We ran B2GP-PLYP-D3(BJ)//ωB97X-D3(BJ) on the gas-phase dissociative ionization e⁻ + HfF(NMe2)3 → HfF(NMe2)2⁺ + NMe2 + 2 e⁻ (remark: not checked against measurements) and found that its thermodynamic threshold energy at 0 K is 10.09 eV.
When the reaction RuO4 → RuO3* + O* on bare W(110) surface (simulation cell cross-section 1.13 nm²) is calculated with rev-vdW-DF2//r2SCAN+rVV10 (remark: not checked against measurements; other bonds change too), the ΔE, separated reactants → adsorbed products is -9.47 eV.
When W on Cd's site in wurtzite CdSe (space group P63mc) is calculated with HSE06 (remark: unreliable, as a larger cell changes the relaxation energy greatly), the ⟨ħω⟩ (h⁺ capture, initial q = +1) is 22 meV.
When the CsCl-type RuAl Σ3 (111)[1-10] symmetric tilt boundary with Ru replacing Al (number of solute atoms per unit GB area = 1.62 nm⁻²) is calculated with PBEsol + Landauer transport (remark: the same calculation in r2SCAN missed its lab check on pure metals' clean boundaries; may not be converged), the added area-specific resistance vs. the undoped boundary is -0.14 fΩ m², the areal resistance is 1.35 fΩ m², the mean probability of electron backscattering at the interface is 65.3 % and the areal Landauer conductance is 0.4824 ×10¹⁵ S/m².
When dissociative attachment of a free electron to an isolated LaBr molecule to form La⁻ and Br is calculated with B2GP-PLYP-D3(BJ)//ωB97X-D3(BJ) (remark: not checked against measurements; includes a large, rough spin-orbit shift; a ground state's spin is unsure; an atom's spin-orbit lowering may be too small), the thermodynamic threshold energy at 0 K is 4.31 eV.
When a Ga atom (bonded to 4 O at 1.82 to 1.90 Å) in InGaZnO4 (amorphous, low density, 5.24 g/cm³) (non-defective cell, melt-quench realization 8) is calculated with HSE06 on r2SCAN geometries (remark: such values missed their lab check; a learned potential made the glass), the C_Q(⁷¹Ga) is 15.0 MHz.
When the reaction N-H* + Ru(tmm)(CO)3 → N-Ru(CO)3(tmm·H)* (Ru(tmm)(CO)3 = tricarbonyl(trimethylenemethane)ruthenium) on amorphous Si2N2O with surface coverages of 1.7 nm⁻² for NH2, 3.4 nm⁻² for OH and 3.4 nm⁻² for NH (simulation cell cross-section 1.18 nm²) is calculated with r2SCAN+rVV10 (remark: not checked against measurements; its edge-sharing tetrahedra may be unusually reactive; one patch of a glass that a learned potential made; the slab has a lower form), the ΔE, separated reactants → adsorbed products is 0.14 eV.
We ran r2SCAN+rVV10 on Sb_Se in free-standing monolayer 2H-WSe2 (remark: such values missed their lab check) and found that its (0/1+) charge transition level above the VBM is -0.23 eV, its (0/1+) charge transition level below the CBM is 1.94 eV, its defect level ε(+1/0) with respect to the vacuum level is -5.58 eV, its (1−/0) charge transition level above the VBM is 0.54 eV, its (1−/0) charge transition level below the CBM is 1.16 eV and its defect level ε(0/-1) with respect to the vacuum level is -4.80 eV.
We ran transition-state theory on r2SCAN+rVV10 on the reaction C5H7O2* + H* → Hacac at a full inhibitor layer of acetylacetone (enol) (bound by Hacac + OH* → C5H7O2* + H2O; 2.8 per nm²) on Cu2O(100) surface bearing 5.6 bridging OH groups per nm², representing the native oxide of copper (simulation cell cross-section 1.43 nm²) (remark: this method missed its lab check on layers' densities and losses) and found that its Arrhenius activation energy for desorption of the gaseous product at 250 °C is 1.19 eV, its lg(A/s⁻¹), desorption of the gaseous product, T = 250 °C is 18.5 and its decadic logarithm of the rate constant for release of the gaseous product from the surface in s⁻¹ at 250 °C is 7.1.
When Ge on Te's site in free-standing monolayer 2H-MoTe2 is calculated with HSE06 (remark: not checked against measurements), the formation energy when neutral (from diamond-structure Ge and solid Te) is 1.66 eV.
We ran HSE06 on interstitial H atom in the vicinity of the a-SiO2/a-InGaZnO4 interface (site in a-InGaZnO4 at 1.0 Å from interface no. 1, bound to 1 O in the +1 state and to 2 Ga in the -1 state) (remark: one site in one model; one charge is only metastable; this method missed its lab check) and found that its trap energy E_T − E_V for the +1/-1 transition, with respect to the a-SiO2 valence band is 4.15 eV and its separation between the amorphous SiO2 conduction-band edge and the +1/-1 trap level, E_C − E_t is 3.32 eV.
When the gas-phase dissociation Mo(NtBu)Cl⁺ → Mo(NtBu)⁺ + Cl is calculated with ωB97M-V//ωB97X-D3(BJ) (remark: not checked against measurements), the fragmentation energy at 0 K is 3.67 eV.
We ran r2SCAN+rVV10 on a Pca2_1 HfO2 (001) slab in vacuum (6 cation layers) (polar axis c, 1×2 cell, with 2 × (OH⁻ added on the positive face and H⁺ added on the negative face), doped with 1 Nb for Hf and 1 N for O per 52 Å² cell, dopants in the outermost cation layer at the polarization's negative face) (remark: not checked against measurements) and found that its solution energy (taking up monoclinic NbON and giving off monoclinic HfO2) is -0.584 eV per Nb.
When gaseous W(PH3) (name: (phosphine)tungsten) is calculated with ωB97M-V//ωB97X-D3(BJ), the contribution of tungsten 5d atomic orbitals to the molecular orbital holding the excess electron in the rearranged anion is 46 %, the contribution of tungsten 6s atomic orbitals to the molecular orbital holding the excess electron in the rearranged anion is 42 %, the portion of the attached electron's MO in the rearranged anion not spanned by the occupied free-atom shells is 7 % and the ⟨r²⟩^(1/2) of the extra electron's orbital in the rearranged anion is 2.0 angstrom.
We ran rev-vdW-DF2 on Ru(CH3C(O)CHC(CH2)O)(acac)2 adsorbed on Ru(0001) (acac: acetylacetonate) (remark: this method missed its lab check; close to its periodic image, so may depend on the cell's size) and found that its formation energy ΔE_f with respect to solid ruthenium and gaseous CH4, H2O and H2 is 12.62 eV.
When the band of the skeletal bend at CH bonded to two C (mixed with the C-C stretch of CH bonded to two C; skeletal bend at C bonded to two C and Si; the highest in wavenumber of 3 such; one mode per cell) at the reacting site after the step O-H* + SiPh(OMe)3 → O-SiPh(OMe)2* + MeOH on amorphous SiO2 with 4.1 OH per nm² (1.5 nm² cell) is calculated with r2SCAN+rVV10 (remark: not checked against measurements; one small patch, and a learned potential made the glass; the product may have lower forms), the infrared intensity per cell for polarization perpendicular to the surface is 1.4 km/mol.
We ran CCSD(T)//ωB97X-D3(BJ) on the gas-phase dissociative ionization e⁻ + MoCp(NH2) → Mo(NH2) + Cp⁺ + 2 e⁻ (remark: not checked against measurements; a large triples correction; a structure keeps a stray imaginary mode) and found that its thermodynamic threshold energy at 0 K is 12.44 eV.
When a Cl atom (in ClOS; bonded to S) of reacted SOCl2 (split into ClOS (on Si) and Cl (on Si)) on silicon (100) surface in the 2×1 reconstruction with one hydrogen atom bonded to each dimer atom (0.85 nm⁻² coverage) is calculated with r2SCAN on r2SCAN+rVV10 geometries (remark: other products may be lower), the ground-state q_Bader(Cl) is -0.28 e.
When an isolated pair of neutral Sn and Re atoms (lowest electronic state found, positive if the Re end is positive) is calculated with scalar-relativistic r2SCAN, the electric dipole moment μ(r = 0.4 Å) is 0.19 D, the electric dipole moment μ(r = 0.45 Å) is 2.79 D, the electric dipole moment μ(r = 0.5 Å) is 1.31 D, the electric dipole moment μ(r = 0.6 Å) is 2.86 D, the electric dipole moment μ(r = 0.7 Å) is 1.97 D and the electric dipole moment μ(r = 0.8 Å) is 1.76 D.
When cleavage of fluorine from surface-bound SiF2, with SiF and F both staying adsorbed, on C54-TiSi2(111) terminated by silicon is calculated with r2SCAN+rVV10//rev-vdW-DF2 (remark: the same calculation in rev-vdW-DF2 missed its lab check; the surface itself rearranges), the activation energy from the adsorbed reactant is 1.01 eV and the transition-state energy relative to the gas-phase reactant is -0.99 eV.
We ran r2SCAN-D4//ωB97X-D3(BJ) on gaseous CF3C≡CH (name: 3,3,3-trifluoropropyne) and found that its first adiabatic ionization energy is 11.49 eV.
We ran r2SCAN-D4//ωB97X-D3(BJ) on the reactant complex of the gas-phase abstraction CuI + CH3 → Cu + CH3I (multiplicity: doublet) (remark: not checked against measurements) and found that its H − H(separated reactants) at 298 K is -140.4 kJ/mol.
When the bond scission of adsorbed W(OH)F4 that gives WF4* and OH* on Si-terminated WSi2(112) with the tetragonal crystal structure is calculated with rev-vdW-DF2, the stretched W-O bond length in the TS geometry (bond breaking) is 2.98 angstrom, the magnitude of the imaginary vibrational wavenumber at the saddle point, slab kept rigid is 53 cm^-1, the Q_ads^TS (Bader, net) is -1.51 e and the ΔZPE‡ (forward) is -0.03 eV.
When Y-doped polar orthorhombic ZrO2 (Pca2₁) with Y on 6.25% of cation sites and charge-compensating vacancies on 1.56% of O sites (biaxially strained (+1%) (001) film, single Zr30Y2O63 SQS, coherent polarization reversal through the tetragonal structure) is calculated with r2SCAN (remark: not checked against measurements; the tetragonal structure is no minimum here, so the path may pass by others), the switching barrier E_b is 33.6 meV per formula unit, the energy of the switched state relative to the initial state, with the dopant sites unchanged is 13.2 meV per formula unit and the half the switched polarization along c is 42.6 μC/cm².
We ran r2SCAN on bulk SiGe (F-43m) in which 1.56% of the silicon sites are occupied by antimony (impurity density 3.7×10²⁰ cm⁻³) (ordered alloy, periodically repeated neutral dopants, lattice constants fixed at the undoped r2SCAN values, no SOC) (remark: not checked against measurements) and found that its computed host bandgap before doping is 0.774 eV.
When a-SiOₓ, x = 1.5, with a single Al interstitial (q = 0, average of the lowest-energy sites of the cells) is calculated with HSE06 on r2SCAN geometries (remark: not checked against measurements; the glass is a bond-switching model), the solution energy (atomic Al reference) is -1.84 eV.
We ran ωB97M-V//r2SCAN+rVV10 on the reaction Be (adatom) + Ga (top layer) → Be (top layer) + Ga (adatom) (an adatom's exchange into the top layer) on clean (11-20) face of GaN (periodic surface cell, 1.14 nm²) (remark: not checked against measurements) and found that its energy of the products relative to the reactants is -1.93 eV.
When N on O's site in wurtzite ZnO (space group P63mc) (charge 0, spin 1/2, about Cs symmetry, nucleus: Zn with 1 N at 1.96 Å and 3 O at 1.97 to 1.99 Å, 1.96 Å from the atom with the most spin) is calculated with PBEsol on HSE06 geometries (remark: its structure isn't quite that of the measured centre; the isotropic part lacks core polarization), the isotropic part of the zinc-67 hyperfine coupling is -10.5 MHz and the ⁶⁷Zn anisotropic hyperfine constant b (A∥ = a + 2b) is 5.16 MHz.
We ran r2SCAN+rVV10 on one CO molecule in OSG (SiCOH) with one methyl group per three Si atoms (modeled as Si30C10O55H30) (static geometry at the minimum-energy site of one simulation cell, centre 3.03 Å from the closest atom of the guest-free glass, closest contact C···H = 2.91 Å) (remark: the glass is a bond-switching model) and found that its ω_harm of the guest (highest mode, fixed host) is 2190 cm^-1, its 2nd highest harmonic vibrational wavenumber of the guest in the rigid glass is 100 cm^-1, its 3rd highest guest harmonic frequency in the frozen-host approximation is 90 cm^-1, its 4th highest guest harmonic frequency in the frozen-host approximation is 70 cm^-1 and its 5th highest guest harmonic frequency in the frozen-host approximation is 60 cm^-1.
We ran DD-PBE0 on HSE06 geometries on a N–C defect pair (N_{O}–C_{O}) in monoclinic hafnium dioxide (charge 0, spin 1/2, on the O site with 4 Hf at a mean 2.20 Å and the O site with 3 Hf at a mean 2.08 Å, about C1 symmetry, nucleus: O with 3 Hf at 2.02 to 2.14 Å, 2.92 Å from the atom with the most spin) (remark: this charge is never the stable one) and found that its ¹⁷O Fermi contact term is -8.60 MHz, its anisotropic ¹⁷O hyperfine coupling constant b (A∥ = a + 2b) is -3.87 MHz and its net spin within the atom's Voronoi cell is 0.029 electrons.
We ran RPBE//rev-vdW-DF2 on *MoOI → *MoI + *O on Mo3Si(110) (Si-terminated) (remark: this method puts whole depositions too far uphill) and found that its energy change of the surface reaction, each species adsorbed on its own is 0.25 eV.
When Ru on B's site in cubic BAs (space group F-43m) (charge +1) is calculated with PBEsol (remark: from a small supercell, whose images affect the defect strongly), the on-site IFC of Ru (isotropic) is 23.1 eV/Å².